Simulation summary

monoclinic ZrO2 (space group P21/c), F on O's site next to a vacancy of O, charge 0, spin 1/2, on the O site with 4 Zr at a mean 2.21 Å and the O site with 3 Zr at a mean 2.09 Å, about C1 symmetry, nucleus: Zr with 6 O at 2.04 to 2.31 Å, 3.33 Å from the atom with the most spin by HSE06 (remark: hardly checked against measurements for such a metal; much of the isotropic part may be the PAW potential's error; the isotropic part is numerically unsure by about 3 MHz; the orbital term is left out, and may be large; the isotropic part lacks core polarization) => ⁹¹Zr principal hyperfine coupling constant of smallest magnitude 1.99 MHz, intermediate-magnitude principal value of the ⁹¹Zr hyperfine tensor 6.09 MHz, A(⁹¹Zr) principal value (largest in magnitude) 13.0 MHz